Simulation summary

Formula & Space group & Case & Method & Remark & Result \\
\hline
wurtzite-structure AlN with 6.25% anion-site occupancy by oxygen and 2.08% charge-compensating metal-site vacancies & - & (0001) film at +2% biaxial strain, Al47N45O3 cell & r2SCAN+rVV10 & - & volume per cation site 21.27 Å³; c/a ratio 1.548; mean internal parameter u 0.3884; mean in-plane stress (positive if tensile) 8.5 GPa \\
bilayer of a-Al$_2$O$_3$ on top of a-InGa$_3$Zn$_2$O$_8$ & - & O atom (bonded to 1 W at 1.88 Å, 1 Ga at 1.94 Å and 1 Zn at 1.96 Å; bonded to the added W; 1.8 Å into the amorphous InGa3Zn2O8 from the interface) at W on Ga's site with added H (charge +4; 2.8 Å into the amorphous InGa3Zn2O8 from the interface) in a stack & PBEsol ΔSCF on HSE06 geometries & atoms' shifts narrowly missed their lab check; one small model of the interface; includes a wider rearrangement of the stack; a lower structure may be missing & core-level O 1s binding-energy shift (relative to the same atom without the defect) 1.40 eV; initial-state part of the O 1s shift (relative to the same atom without the defect) 1.54 eV; final-state (screening) part of the O 1s shift (relative to the same atom without the defect) -0.14 eV \\
hydroxylated bixbyite In$_2$O$_3$ (111) slab, 3.4 bridging OH per nm², 2.3 OH per nm² replaced by Cl & - & reaction OH(surface) + 1/2 Cl2(g) → Cl(surface) + 1/2 O2(g) + 1/2 H2(g), 1.78 nm² cell & rev-vdW-DF2//r2SCAN+rVV10 & not checked against measurements & mean reaction energy (from zero up to this coverage) 0.74 eV \\
non-crystalline In-Zn oxide of metal composition In:Zn = 1:3 & - & Zn atom (bonded to 4 O; 2.83 Å from the defect) at interstitial H (charge +1; as a hydroxyl; nearest metals Zn at 2.4 Å, Zn at 2.5 Å, Zn at 2.6 Å, In at 2.7 Å and Zn at 2.8 Å) & r2SCAN meta-GGA & not checked against measurements; a learned potential made the glass; includes a lasting rearrangement of the glass; without the cell's charged background, about 0.2 eV higher per unit of positive charge; with the core hole its sign may differ & initial-state Zn 1s binding-energy shift (relative to its element's mean in the defect-free film) 0.10 eV; initial-state Zn 1s binding-energy shift (relative to the same atom without the defect) 0.30 eV \\
V_O defect in amorphous In-Ga-Zn oxide, In/Ga/Zn = 4/2/3 & - & 168-atom sample no. 2 & HISS + transition-state theory with r2SCAN prefactors & a learned potential made the glass; not checked against measurements & log10 of the defect's diffusivity in cm²/s (at 100 °C, Fermi level at the conduction band minimum, with trapping at charge 0) -24.1; log10 of the defect's diffusivity in cm²/s (at 200 °C, Fermi level at the conduction band minimum, with trapping at charge 0) -19.2; log10 of the defect's diffusivity in cm²/s (at 300 °C, Fermi level at the conduction band minimum, with trapping at charge 0) -16.0; log10 of the defect's diffusivity in cm²/s (at 400 °C, Fermi level at the conduction band minimum, with trapping at charge 0) -13.7 \\
4H-SiC & - & S-on-C substitution, on the hexagonal site of C, net spin 0 μB at charge +2 and 1 μB at charge +1 & HISS + one-dimensional multiphonon theory with HSE06 coupling & from an extrapolated curve; near or past the s-wave limit, so it only shows fast capture; such values missed their lab check badly, and real capture can be far faster & direct multiphonon capture cross-section at 300 K (electron capture at charge +2) 7.3e-13 cm² \\
the gas-phase reaction BH3 + HF → BH2F + H2 & - & - & transition-state theory on CCSD(T)//PBE0-D3(BJ) & not checked against measurements; the barrier from the reactants' complex may be much higher & log10 of the rate per molecule in s⁻¹ under 100 Pa of the co-reactant (200 °C) -1.6; log10 of the rate per molecule in s⁻¹ under 100 Pa of the co-reactant (300 °C) -0.7; log10 of the rate per molecule in s⁻¹ under 100 Pa of the co-reactant (400 °C) -0.1 \\
amorphous WO3 with 4.1 OH per nm² (a model of tungsten's native oxide) & - & reaction Ru(tmm)(CO)3 → Ru(tmm)(CO)2* + CO (Ru(tmm)(CO)3 = tricarbonyl(trimethylenemethane)ruthenium), 1.46 nm² cell & rev-vdW-DF2//r2SCAN+rVV10 & r2SCAN+rVV10 missed its lab check on barriers; one patch of a glass that a learned potential made & activation barrier (from the adsorbed state) 1.65 eV; transition-state energy (relative to the separated reactants) 1.06 eV \\
amorphous HfO2 with 6.7 OH per nm² & - & C atom (bonded to H, 2 C and Mg; one of 6 alike) of intact adsorbed MgCp2, coverage 0.84 per nm² & r2SCAN+rVV10 & one small patch, and a learned potential made the glass; partly dissociated, with a bond stretched by over 18% & bond length C-H 1.08 Å; shortest bond length C-C 1.41 Å; longest bond length C-C 1.42 Å; bond length C-Mg 2.42 Å; height above the adsorbate-free surface's top heavy atom 1.9 Å \\
Ru(0001) with 4.0 Cl per nm² on its terrace & - & etch step *RuCl3 + *Cl → RuCl4(g) (the Ru is an adatom, and takes Cl from the terrace), 1.01 nm² cell & rev-vdW-DF2//r2SCAN+rVV10 & not checked against measurements; a lower path may exist; its electronic state is in doubt; the saddle may be that of another motion & activation barrier 0.11 eV; reverse barrier (from the adsorbed products) 0.37 eV \\
wz-AlN:Zn,Mo with 12.5% Zn and 4.17% Mo as percentages of all cation sites & - & stress-free, one quasi-random Al40Zn6Mo2N48 cell & DFT-LDA & the gap is narrow, which makes responses unsure & static permittivity perpendicular to c (at fixed strain) 9.82; static permittivity along c (at fixed strain) 12.54 \\
Mo & Im-3m & step along [0-11] (that of faces tilted towards (100)) on the (211) surface, unreconstructed, one layer high, from the vicinal (311) surface with terraces 7.2 Å wide, for the Mo atom with 8 neighbours within 3.25 Å & GGA-PBEsol & - & outward displacement from the bulk site (normal to the vicinal surface) -0.16 Å; mean change in its bond lengths from the bulk -3.2 %; centre of its occupied d states (relative to the Fermi level) -2.26 eV \\
amorphous InGaZnO4 of low density (4.75 g/cm³) & - & O atom (bonded to 2 In and 1 Ga; 2.96 Å from the defect) at an O vacancy holding one H (charge +1; as H on metal; the missing O was bonded to 2 In and 1 Zn; nearest metals In at 2.1 Å, Zn at 2.5 Å, In at 2.6 Å, Zn at 2.9 Å and Zn at 3.7 Å) & r2SCAN meta-GGA & not checked against measurements; a learned potential made the glass; without the cell's charged background, about 0.2 eV higher per unit of positive charge; with the core hole its sign may differ & initial-state O 1s binding-energy shift (relative to its element's mean in the defect-free film) 1.01 eV; initial-state O 1s binding-energy shift (relative to the same atom without the defect) 0.55 eV \\
reaction HCOOH(g) + e⁻ → HOCO⁺(g) + H(g) + 2e⁻ & - & parent molecule: formic acid & B2GP-PLYP-D3(BJ)//ωB97X-D3(BJ) & this method's mean absolute error is over its lab check's limit & thermochemical threshold energy at 0 K 12.14 eV \\
amorphous-phase Ga$_2$O$_3$ & - & O atom (neighbours Ga at 1.78 Å (which has 4 O), Ga at 1.78 Å (4 O); 3.63 Å from the defect) at an O vacancy (charge 0; the missing O was bonded to 3 Ga; nearest metals Ga at 1.3 Å, Ga at 1.7 Å, Ga at 2.4 Å, Ga at 3.3 Å and Ga at 3.7 Å) & r2SCAN with half a core hole & such values missed their lab check; a learned potential made the glass & shift of the onset of the O K-edge absorption (relative to the same atom without the defect) -1.01 eV; shift of the centroid of the O K-edge absorption (relative to the same atom without the defect) -0.12 eV \\
MFM capacitor at V = 0 (film: Pca21 Hf$_{0.5}$Zr$_{0.5}$O$_2$ (111), both electrodes: Ru (0001)) & - & 6 cation planes thick, ordered alloy, hcp Ru strained to fit the film, abrupt single-domain model, polarization counted from cubic fluorite, with Nb in place of all the outermost cations and 1/2 O added for each outermost cation at its top interface, polarized toward the top interface & r2SCAN+rVV10 & the same calculation in HSE06 missed its lab check; the film became distorted at an interface & electron barrier (interface that the polarization points away from) 1.93 eV; electron barrier (interface that the polarization points toward) 1.79 eV; hole barrier (interface that the polarization points away from) 2.72 eV; hole barrier (interface that the polarization points toward) 2.86 eV \\
gas-phase fragmentation reaction [TeCl(NCO)]⁺ → [NCO]⁺ + TeCl & - & - & ωB97M-V//ωB97X-D3(BJ) & not checked against measurements & dissociation energy at 0 K 5.44 eV \\
substrate-free Hf$_{0.5}$Zr$_{0.5}$O$_2$ film 10 cation layers thick, cut parallel to the (-111) plane of the monoclinic P21/c crystal & - & Hf and Zr in alternate planes, bare & r2SCAN+rVV10 & this method missed its lab check & change from the bulk in the spacing between cation layers 7 and 8 (counted from the face with the higher vacuum level) 0.1 %; change from the bulk in the spacing between cation layers 8 and 9 (counted from the face with the higher vacuum level) 0.1 %; change from the bulk in the spacing between cation layers 9 and 10 (counted from the face with the higher vacuum level) 0.6 % \\
gas-phase fragmentation of the GeH$_3$I⁻ anion to H⁻ and neutral GeH$_2$I & - & - & ωB97M-V//ωB97X-D3(BJ) & not checked against measurements & dissociation energy at 0 K 3.35 eV \\
bare (111) face of copper & - & reaction Ru(tmm)(CO)3 → Ru(tmm)(CO)2* + CO* (Ru(tmm)(CO)3 = tricarbonyl(trimethylenemethane)ruthenium) at a full inhibitor layer of hexanethiol (bound by HexSH → C6H13S* + ½ H2; 6.1 per nm²), less one molecule per cell,, 1.48 nm² cell & optB88-vdW//r2SCAN+rVV10 & not checked against measurements; the inhibitors move aside, over an unknown barrier & reaction energy (from the separated reactants to the adsorbed products) 2.41 eV \\
Al(EtCp)Cl2 adsorbed on Al/Ir-terminated IrAl(110) & - & - & detailed balance with unit sticking on rev-vdW-DF2 & this method missed its lab check on binding energies & log10 of the desorption rate constant in s⁻¹ (200 °C) -13.9; log10 of the desorption rate constant in s⁻¹ (300 °C) -8.1; log10 of the desorption rate constant in s⁻¹ (400 °C) -4.0 \\
diamond (C) & - & As–vacancy complex (As$_{\mathrm{C}}$–V$_{\mathrm{C}}$), charge +1, spin 1, about D3d symmetry, nucleus: C with 3 C at 1.51 to 1.54 Å and 1 As at 2.02 Å, with the most spin, mean of 6 alike & HSE06 hybrid DFT & - & principal ¹³C hyperfine value (smallest in size) 17.9 MHz; principal ¹³C hyperfine value (middle in size) 18.1 MHz; principal ¹³C hyperfine value (largest in size) 53.3 MHz; core-polarization part of the isotropic ¹³C hyperfine coupling -13.6 MHz \\
a shorted capacitor of wurtzite GaN (0001) between N-ended HfN(111) electrodes & - & 8 cation planes thick, rock-salt HfN strained to fit the film, abrupt single-domain model & PBEsol on r2SCAN+rVV10 geometries & the same calculation in HSE06 missed its lab check; an electrode reconstructed; sensitive to the k-mesh; a band edge is near the Fermi level in r2SCAN+rVV10, so carriers may spill into the film; in GaN, electron barriers came out too high and hole barriers too low & electron barrier (interface that the polarization points away from) 0.03 eV; electron barrier (interface that the polarization points toward) 0.33 eV; hole barrier (interface that the polarization points away from) 1.87 eV; hole barrier (interface that the polarization points toward) 1.57 eV \\
Ni monomer at a B step, the kind with triangular microfacets, on Ni(111) & - & - & transition-state theory on r2SCAN+rVV10 with RPBE's prefactor & this method missed its lab check on barriers; the prefactor is assumed, and may be tenfold off & rate per path of descending the step by exchange (25 °C) 7.4e+06 s⁻¹; rate per path of descending the step by exchange (100 °C) 9.4e+07 s⁻¹; rate per path of descending the step by exchange (250 °C) 1.7e+09 s⁻¹; rate per path of descending the step by exchange (400 °C) 8.4e+09 s⁻¹ \\
additional lanthanum atom in the amorphous Al$_2$SiO$_5$ matrix & - & charge 0, mean over cells' lowest sites & r2SCAN meta-GGA & not checked against measurements; a learned potential made the glass; charge or spin leaves the guest in some cells & solution energy (against bulk La) -0.94 eV; solution energy (against a free La atom) -4.87 eV \\
zinc-blende Si$_{0.5}$Ge$_{0.5}$ & - & interstitial B atom, an ordered alloy, net spin 0 μB at charge +1 and 1 μB at charge 0, in a metastable form at charge 0 & DD-r2SCAN & one charge is never the lowest (negative U); from an extrapolated curve; such barriers missed their lab check, and real ones can be far lower & classical capture barrier from the configuration-coordinate curves (electron capture at charge +1) 0.05 eV; Marcus capture barrier (electron capture at charge +1) 0.03 eV; Marcus capture barrier (hole capture at charge 0) 0.01 eV \\
rutile TiO2 with 2 Y for Ti and 1 O vacancy in 8 formula units & - & lowest arrangement found, (110) film clamped to the lattice of IrO2, space group Cm, the ideal rutile cell's axes a ≤ b & r2SCAN+rVV10 & not checked against measurements; the rutile cell is partly reconstructed; for one orientation of the dopants & lattice constant a 4.529 Å; lattice constant b 4.820 Å; lattice constant c 3.167 Å; volume per formula unit 34.00 Å³; largest deviation of a cell angle from 90° 10.4 degrees \\
gas-phase reaction BCl2(NiPr2) → BCl2(NHiPr) + propene & - & - & PBE0-D3(BJ) & - & magnitude of the transition state's imaginary frequency 1702 cm-1; C-H distance in the transition state (breaking bond) 1.261 Å; N-C distance in the transition state (breaking bond) 2.293 Å; N-H distance in the transition state (forming bond) 1.563 Å \\
appearance of H⁺ from gaseous WO$_2$H$_2$ under electron impact (co-products: WO$_2$H + 2 e⁻) & - & - & CCSD(T)//ωB97X-D3(BJ) & not checked against measurements; some of this molecule's thresholds have a large triples correction & thermochemical threshold energy at 0 K 17.06 eV \\
gas-phase dissociative ionization e⁻ + HfCp2Cl2 → HfCpCl2⁺ + Cp + 2 e⁻ & - & - & r2SCAN-D4//ωB97X-D3(BJ) & not checked against measurements & thermochemical threshold energy at 0 K 10.53 eV \\
amorphous InGaZnO_x (In/Ga/Zn molar ratio 3/1/1) & - & O atom (bonded to 4 In; 3.11 Å from the defect) at an O vacancy holding one H (charge +1; as H on metal; the missing O was bonded to 1 In and 3 Zn; nearest metals In at 2.0 Å, Zn at 2.1 Å, Zn at 2.2 Å, Zn at 2.7 Å and Zn at 3.2 Å) & LAK on r2SCAN geometries & such values missed their lab check; a learned potential made the glass; the sign means little, as η is near 1 & quadrupole coupling C_Q of ¹⁷O 2.38 MHz \\
the gas-phase dissociation Ni(OH)(Me-amd) → Ni(Me-amd) + OH & - & Me-amd: N,N'-dimethylacetamidinato & B2GP-PLYP-D3(BJ)//ωB97X-D3(BJ) & not checked against measurements & bond dissociation energy at 0 K 3.43 eV \\